* loss of the allyl radical from gaseous Li(C3H5): PBE0-D3(BJ)//ωB97X-D3(BJ) (remark: not checked against measurements) bond dissociation energy at 0 K 2.01 eV
* bare CoSi2(111), ending in a Si-Co-Si trilayer, C atom (in CF; bonded to F, and to 2 Si and 2 Co of the surface) of reacted CF2 (split into CF (on Co and Si) and F (on Si)), coverage 0.91 per nm²: r²SCAN ΔSCF on r²SCAN+rVV10 geometries (remark: not checked against measurements; other products may be lower) C 1s CLS relative to C coordinated to 2 F in an isolated CF2 molecule, with the pre-adsorption surface work function added -8.29 eV, initial-state (IS) shift of the C 1s core-electron binding energy from that of C attached to 2 F in gaseous CF2, corrected by adding the adsorbate-free surface's work function -2.36 eV, C 1s binding-energy shift due to final-state effects, relative to carbon bonded to 2 fluorine atoms in gaseous CF2, after adding the work function of the surface without adsorbates -5.93 eV
* outward diffusive transport of B at the mixed Al–Ni termination of NiAl(110), boron at 1.4 atoms per nm², moving from its lowest energy minimum at depths of 2.15 to 4.3 Å to its lowest at depths up to 2.15 Å: RPBE + harmonic transition-state theory on rescaled rev-vdW-DF2 geometries and vibrations (remark: not checked against measurements; a whole plane shifted sideways, so it may depend on the slab's size) log₁₀(k/s⁻¹) at 200 °C 12.1, log₁₀(k/s⁻¹) at 300 °C 12.3, log₁₀(k/s⁻¹) at 400 °C 12.4
* LiTaO3 (lithium metatantalate) (R3c, #161), LiNbO3-type, (01-12)[01-1-1] shear, other stress components relaxed: RPBE (remark: the same calculation in r2SCAN missed its lab check; the crystal gives way abruptly) ideal shear strength (first maximum of the true stress) 6.49 GPa
* InAs (indium monoarsenide), strontium-for-indium substitution: HSE06 hybrid DFT (remark: this method missed its lab check on levels) zero-phonon line for hole capture in charge state -1 0.24 eV
* non-crystalline InGaZnO4 formed by cooling at 3 kelvin per picosecond, Zn atom (bonded to 4 O at 1.92 to 2.02 Å), defect-free, melt-quenched sample 3: r2SCAN meta-GGA (remark: such values missed their lab check; a learned potential made the glass) ⁶⁷Zn quadrupole coupling C_Q (eQV_zz/h) 25.6 MHz, η (EFG) 0.46
* bixbyite diindium trioxide, fluorine-for-oxygen substitution adjacent to a magnesium-for-indium substitution, charge state 0, at the In site with 6 O neighbors at 2.18 Å: r2SCAN meta-GGA (remark: such values missed their lab check) average change in oxygen 1s binding energy from its perfect-crystal value for 2 atoms 2.2 Å from the defect center (initial-state approximation) -0.29 eV, initial-state chemical shift of the oxygen 1s binding energy for one atom 2.4 Å from the centre of the defect, referenced to the perfect lattice -0.47 eV, initial-state chemical shift of the oxygen 1s binding energy for one atom 2.5 Å from the centre of the defect, referenced to the perfect lattice -0.47 eV, initial-state chemical shift of the oxygen 1s binding energy for one atom 3.1 Å from the centre of the defect, referenced to the perfect lattice -0.49 eV, initial-state chemical shift of the oxygen 1s binding energy for one atom 3.3 Å from the centre of the defect, referenced to the perfect lattice 0.11 eV, initial-state chemical shift of the oxygen 1s binding energy for one atom 3.4 Å from the centre of the defect, referenced to the perfect lattice 0.29 eV
* Ti adatom on a freestanding h-BN monolayer: HSE06 hybrid DFT (remark: such values missed their lab check) (2+/1+) double donor level above the valence band -1.12 eV, charge-state transition energy E(+2/+1) on the absolute vacuum scale -7.69 eV, (1+/0) donor level above the valence band 2.49 eV, charge-state transition energy E(+1/0) on the absolute vacuum scale -4.08 eV
* amorphous InGaZnO_x (In/Ga/Zn molar ratio 3/1/1), In atom (bonded to 5 O at 2.05 to 2.47 Å), defect-free, melt-quenched sample 1: LAK on r²SCAN geometries (remark: such values missed their lab check, which had only other elements; a learned potential made the glass; the sign means little, as η is near 1) nuclear quadrupole interaction constant C_Q(¹¹⁵In) 196 MHz
* MoI2* on O-precovered Mo(110), 6.2 O nm⁻², slab cell with a surface area of 1.12 nm²: rev-vdW-DF2 (remark: this method missed its lab check on clean surfaces; the layer rearranges into a higher form than its reference, and a lower one may exist) formation energy (reference species: Mo(s), HI(g), H2(g)) -2.80 eV
* bare Ru(0001), Cl atom (in AlCl2; bonded to Al) of reacted AlCl3 (split into AlCl2 (on Ru) and Cl (on Ru)), coverage 0.99 per nm²: r²SCAN+rVV10 (remark: other products may be lower) length of the Cl–Al bond 2.10 angstrom, vertical distance above the highest heavy atom of the adsorbate-free surface 3.9 angstrom
* aqueous cleavage of the Sn-O bond of Sn(CH3)(OH)2-OSn(OH)2CH3 (a cluster model of a tin-oxo resist) by F⁻, extra explicit waters: 3, etchant: 1 M, path: new group binds to the metal first: r²SCAN-D4/SMD//B3LYP-D4 (remark: this method missed its lab check; the change with temperature is unreliable; the metal has fewer neighbors than in many solids, so may react far more easily than its film; the metal may hold too few waters; ωB97M-V's barriers on metals are below measured ones; forms with a further bridge, which can be much lower, were left out) decadic logarithm of the Eyring–Polanyi rate per bond in s⁻¹ at 80 °C with etchant at 1 mol dm⁻³ 7.7
* an extra Zn atom in amorphous CaMgSi2O6, charge +2, mean over cells: HSE06 on r²SCAN geometries (remark: not checked against measurements; a learned potential made the glass) energy barrier to migrate 10 Å from the most stable site 1.99 eV
* CaPtSi (P21/c), r2SCAN structure, axes b < a < c: HSE06 + Boltzmann transport with a constant relaxation time (remark: the same calculation in r2SCAN missed its lab check on Hall coefficients for a constant mean free path; a component's sign depends on the scattering that is assumed) orientationally averaged weak-field ordinary Hall coefficient at 295 K 7.87 ×10⁻¹⁰ m³/C
* gas-phase reaction BF3(py) → BF3 + pyridine, py: pyridine: PBE0-D3(BJ) (remark: this method missed its lab check) enthalpy of bond dissociation at 298 K 101.9 kJ/mol, reaction entropy at a temperature of 298 K and a pressure of 1 bar 148 J/(mol K)
* methylated a-SiO2 (SiOCH model) with 2.8 Si-CH3 and 1.4 OH per nm², full inhibitor layer of methoxytrimethylsilane (bound by SiMe3(OMe) + H* → SiC3H9* + CH4O), in-plane cell area 1.45 nm², areal density of 0.7 molecules/nm²: r²SCAN+rVV10 (remark: another form might fill its gaps; one patch of a glass that a learned potential made; the slab may have a lower form; this layer may not form) highest occupied Kohn-Sham eigenvalue of the slab, measured from the vacuum level -7.04 eV, lowest unoccupied eigenvalue of the slab, aligned to the vacuum level -1.19 eV